interstitial H in amorphous Ga2O3 (180-atom sample no. 3) was studied in HISS + transition-state theory with r²SCAN prefactors (remark: a learned potential made the glass; the activation energy is too high, to judge by measurements), where its activation energy of the defect's diffusivity (charge +1, 100 to 400 °C) equals 1.08 eV and its log10 of the diffusivity's Arrhenius prefactor in cm²/s (charge +1, 100 to 400 °C) equals -2.0.

an O vacancy in amorphous In2O3 (180-atom sample no. 6) was studied in HSE06 + transition-state theory with r²SCAN prefactors (remark: a learned potential made the glass; not checked against measurements; corrected for the glass's own relaxation), where its activation energy of the defect's diffusivity (charge +2, 100 to 400 °C) equals 1.30 eV and its log10 of the diffusivity's Arrhenius prefactor in cm²/s (charge +2, 100 to 400 °C) equals 0.6.